Computed values

Within DFT (r2SCAN), MgCd2Zn4Te7 in R3m (+0.75% biaxial strain in the (0001) plane) is found to have an average volume per atom of 31 Å³ per atom.

Cs2Na2ZrSe4 in C222 was studied in DFT (r2SCAN), where its calculated E_g equals 3.0 eV.

Within LDA+SOC, trigonal CSc2 in P-3m1 is found to have an average DOS within approximately ±0.2 eV of the Fermi level of 0.946 states/eV per atom and a mean Fermi speed of 2.069 10⁵ m/s.

tetragonal Cd3Hg2S3Te2 in I-4m2 (+1.2% uniaxial strain along [001]) was studied in hybrid DFT (HSE06), where its average transverse strain equals -0.481 %.